* Sr2InGe3 (#62): r²SCAN magnetic moment 0.0 μB/atom
* Ce3Pt4 (#148): r²SCAN (remark: the magnetic order is undecided) magnetic moment 0.4 μB/atom
* skutterudite-type NiSb3: r²SCAN magnetic moment 0.0 μB/atom
* LiCu2F5 (#63): r²SCAN magnetic moment 0.0 μB/atom
* Mg4InGa7Sn4N16 (I-4): r2SCANh magnetic moment 0.0 μB/atom
* Rh5Te8 (#164): r2SCAN+rVV10 magnetic moment 0.0 μB/atom
* In3GaTe4 (I-42m): r2SCAN+rVV10 magnetic moment 0.0 μB/atom
* CuZn2AlS4 (#121): HSE magnetic moment 0.0 μB/atom
* Ba3Si6O12N2 (#147): r²SCAN magnetic moment 0.0 μB/atom
* CdTi2O5 (#63): HSE magnetic moment 0.0 μB/atom
* NaCu7Zn16Al8S32 (#121): B3LYP magnetic moment 0.0 μB/atom
* Zr3Tc2Al (P4/mmm): r²SCAN magnetic moment 0.0 μB/atom
* triclinic neodymium orthoborate: r2SCAN+rVV10 (remark: 4f moments left out) magnetic moment 0.0 μB/atom
* Sc3O4Br (Cmcm): r²SCAN magnetic moment 0.0 μB/atom
* PrThRh2 (Amm2): r²SCAN (remark: 4f moments left out) magnetic moment 0.0 μB/atom
* CoRu (#51): r²SCAN magnetic moment 0.0 μB/atom
* HgSnSe (#67): HSE06+D3 magnetic moment 0.0 μB/atom
* FeCo5 (#65): r²SCAN magnetic moment 2.1 μB/atom
* Cu2GeTe2S (#36): HSE06+D3 magnetic moment 0.0 μB/atom
* PdAg2Au2 (#2): r²SCAN magnetic moment 0.0 μB/atom
* Ca8La8Co7MnNb8O48 (#1): r2SCAN+U magnetic moment 0.0 μB/atom
* Cu2HgSe3 (#160): r2SCAN+rVV10 magnetic moment 0.0 μB/atom
* LiSrAgSiS4 (#82): r²SCAN magnetic moment 0.0 μB/atom
* GaAlTe2 (#187): r²SCAN magnetic moment 0.0 μB/atom
* Gd4Mg3Co2 (#10): r²SCAN magnetic moment 3.2 μB/atom
* Cu3TaTe2Se2 (Cmm2): r2SCAN+rVV10 magnetic moment 0.0 μB/atom
* NbAu3 (#123): r²SCAN magnetic moment 0.0 μB/atom
* ScIn7N8 (#8): r²SCAN magnetic moment 0.0 μB/atom
* Al15ZrW8O48 (#1): HSE (remark: the magnetic order is undecided) magnetic moment 0.0 μB/atom
* La3Ru2Ga2 (#11): r²SCAN magnetic moment 0.0 μB/atom
* Mg2ZnSb2 (#156): r²SCAN magnetic moment 0.0 μB/atom
* Sr3W2O9 (C2/c): HSE magnetic moment 0.0 μB/atom